Calculated properties

When a C dangling bond (backed by three Si) with added SH near the interface of SiO2 on the polar faces of 4H-SiC (in the 4H-SiC, 0.9 Å away from interface 2 with SiO2, C face (000-1)) is calculated with HISS (remark: one site in one model; one charge is only metastable; a lower structure may be missing; the same calculation in HSE06 missed its lab check), the E(+2/+1) − E_V in terms of the 4H-SiC valence band edge is -0.58 eV.